Computed values

r2SCAN meta-GGA predicts that Ir-193 Moessbauer spectrometry of rhombohedral TlIrF6 (space group R-3, rhombohedral) has an iridium quadrupole splitting Δ of 6.21 mm/s, a zz component of the Ir electric-field-gradient tensor in its principal axis system of 40.2 ×10²¹ V/m² and an iridium electric field gradient (EFG) asymmetry parameter of 0.09.
r2SCAN meta-GGA gives Au-197 Moessbauer spectrometry of tetragonal Hf2IrAu (space group P4/mmm, tetragonal) a gold quadrupole splitting Δ of 0.38 mm/s, a zz component of the Au electric-field-gradient tensor in its principal axis system of 3.60 ×10²¹ V/m² and a gold electric field gradient (EFG) asymmetry parameter of 0.00.
r2SCAN meta-GGA gives Au-197 Moessbauer spectrometry of orthorhombic Au2In3Ga9 (space group Immm, orthorhombic) a gold quadrupole splitting Δ of 1.49 mm/s, a zz component of the Au electric-field-gradient tensor in its principal axis system of 14.0 ×10²¹ V/m² and a gold electric field gradient (EFG) asymmetry parameter of 0.15.
r2SCAN meta-GGA gives Au-197 Moessbauer spectrometry of rhombohedral Ir2AuSn4 (space group R-3m, rhombohedral) a gold quadrupole splitting Δ of -3.44 mm/s, a zz component of the Au electric-field-gradient tensor in its principal axis system of -32.4 ×10²¹ V/m² and a gold electric field gradient (EFG) asymmetry parameter of 0.00.
r2SCAN meta-GGA predicts that the 197Au Mössbauer spectrum of Ca3Ag3Au2 (space group P-62m) has a gold quadrupole splitting Δ of 2.30 mm/s, a zz component of the Au electric-field-gradient tensor in its principal axis system of 21.6 ×10²¹ V/m² and a gold electric field gradient (EFG) asymmetry parameter of 0.00.
r2SCAN meta-GGA gives Au-197 Moessbauer spectrometry of tetragonal AcAuGa6 (space group P4/mmm, tetragonal) a gold quadrupole splitting Δ of 0.34 mm/s, a zz component of the Au electric-field-gradient tensor in its principal axis system of 3.24 ×10²¹ V/m² and a gold electric field gradient (EFG) asymmetry parameter of 0.00.
r2SCAN meta-GGA predicts that Au-197 Moessbauer spectrometry of orthorhombic Cu2AuSi (space group Pmm2, orthorhombic) has a gold quadrupole splitting Δ of -0.65 mm/s, a zz component of the Au electric-field-gradient tensor in its principal axis system of -5.83 ×10²¹ V/m² and a gold electric field gradient (EFG) asymmetry parameter of 0.53.
r2SCAN meta-GGA gives Ir-193 Moessbauer spectrometry of tetragonal LaIrZnGe2 (space group I-4m2, tetragonal) an iridium quadrupole splitting Δ of -1.21 mm/s, a zz component of the Ir electric-field-gradient tensor in its principal axis system of -7.84 ×10²¹ V/m² and an iridium electric field gradient (EFG) asymmetry parameter of 0.00.
r2SCAN meta-GGA gives Ir-193 Moessbauer spectrometry of monoclinic Sr4IrIn (space group C2/c, monoclinic) an iridium quadrupole splitting Δ of -4.62 mm/s, a zz component of the Ir electric-field-gradient tensor in its principal axis system of -29.8 ×10²¹ V/m² and an iridium electric field gradient (EFG) asymmetry parameter of 0.16.
r2SCAN meta-GGA predicts that Au-197 Moessbauer spectrometry of monoclinic Ca4AuGa (space group C2/c, monoclinic) has a gold quadrupole splitting Δ of 1.39 mm/s, a zz component of the Au electric-field-gradient tensor in its principal axis system of 12.9 ×10²¹ V/m² and a gold electric field gradient (EFG) asymmetry parameter of 0.36.
r2SCAN meta-GGA predicts that Au-197 Moessbauer spectrometry of hexagonal Cu6AuGe2 (space group P-62m, hexagonal) has a gold quadrupole splitting Δ of -0.01 mm/s.
r2SCAN meta-GGA gives Au-197 Moessbauer spectrometry of orthorhombic SrAgAuZn2 (space group Imm2, orthorhombic) a gold quadrupole splitting Δ of -1.74 mm/s, a zz component of the Au electric-field-gradient tensor in its principal axis system of -16.2 ×10²¹ V/m² and a gold electric field gradient (EFG) asymmetry parameter of 0.27.
r2SCAN meta-GGA predicts that Au-197 Moessbauer spectrometry of monoclinic AuIrSe4 (space group P2/m, monoclinic) has a gold quadrupole splitting Δ of 2.66 mm/s, a zz component of the Au electric-field-gradient tensor in its principal axis system of 24.6 ×10²¹ V/m² and a gold electric field gradient (EFG) asymmetry parameter of 0.34.
r2SCAN meta-GGA predicts that Au-197 Moessbauer spectrometry of L21 GdAu2In has a gold quadrupole splitting Δ of -0.05 mm/s.
r2SCAN meta-GGA predicts that Ir-193 Moessbauer spectrometry of orthorhombic Y3Ir2Ga9 (space group Immm, orthorhombic) has an iridium quadrupole splitting Δ of -1.29 mm/s, a zz component of the Ir electric-field-gradient tensor in its principal axis system of -7.81 ×10²¹ V/m² and an iridium electric field gradient (EFG) asymmetry parameter of 0.67.
r2SCAN meta-GGA gives Au-197 Moessbauer spectrometry of monoclinic Hf4AuSb (space group C2/m, monoclinic) a gold quadrupole splitting Δ of -2.95 mm/s, a zz component of the Au electric-field-gradient tensor in its principal axis system of -24.5 ×10²¹ V/m² and a gold electric field gradient (EFG) asymmetry parameter of 0.93.
r2SCAN meta-GGA predicts that Ir-193 Moessbauer spectrometry of monoclinic Ca4IrAg (space group C2/c, monoclinic) has an iridium quadrupole splitting Δ of -4.72 mm/s, a zz component of the Ir electric-field-gradient tensor in its principal axis system of -30.6 ×10²¹ V/m² and an iridium electric field gradient (EFG) asymmetry parameter of 0.11.
r2SCAN+rVV10 predicts that Au-197 Moessbauer spectrometry of monoclinic Ba2AuSb2 (space group C2/m, monoclinic) has a gold quadrupole splitting Δ of 4.18 mm/s, a zz component of the Au electric-field-gradient tensor in its principal axis system of 39.0 ×10²¹ V/m² and a gold electric field gradient (EFG) asymmetry parameter of 0.27.
r2SCAN meta-GGA predicts that Au-197 Moessbauer spectrometry of tetragonal YCuAuGa2 (space group P4/nmm, tetragonal) has a gold quadrupole splitting Δ of -0.77 mm/s, a zz component of the Au electric-field-gradient tensor in its principal axis system of -7.23 ×10²¹ V/m² and a gold electric field gradient (EFG) asymmetry parameter of 0.00.
r2SCAN meta-GGA gives Ir-193 Moessbauer spectrometry of tetragonal La2IrInC (space group P4/mmm, tetragonal) an iridium quadrupole splitting Δ of -10.66 mm/s, a zz component of the Ir electric-field-gradient tensor in its principal axis system of -69.1 ×10²¹ V/m² and an iridium electric field gradient (EFG) asymmetry parameter of 0.00.
r2SCAN meta-GGA predicts that Au-197 Moessbauer spectrometry of tetragonal MgAg3Au4 (space group I4/mmm, tetragonal) has a gold quadrupole splitting Δ of -0.75 mm/s, a zz component of the Au electric-field-gradient tensor in its principal axis system of -6.23 ×10²¹ V/m² and a gold electric field gradient (EFG) asymmetry parameter of 0.93.
r2SCAN meta-GGA gives Au-197 Moessbauer spectrometry of tetragonal Y5Au2In (space group I4/mcm, tetragonal) a gold quadrupole splitting Δ of 2.01 mm/s, a zz component of the Au electric-field-gradient tensor in its principal axis system of 18.9 ×10²¹ V/m² and a gold electric field gradient (EFG) asymmetry parameter of 0.13.
r2SCAN meta-GGA gives Ir-193 Moessbauer spectrometry of trigonal Y3Rh2Ir (space group P-3m1, trigonal) an iridium quadrupole splitting Δ of 0.07 mm/s, a zz component of the Ir electric-field-gradient tensor in its principal axis system of 0.44 ×10²¹ V/m² and an iridium electric field gradient (EFG) asymmetry parameter of 0.00.
r2SCAN meta-GGA gives Ir-193 Moessbauer spectrometry of monoclinic V2IrGe (space group P2_1/m, monoclinic) an iridium quadrupole splitting Δ of -1.83 mm/s, a zz component of the Ir electric-field-gradient tensor in its principal axis system of -11.9 ×10²¹ V/m² and an iridium electric field gradient (EFG) asymmetry parameter of 0.04.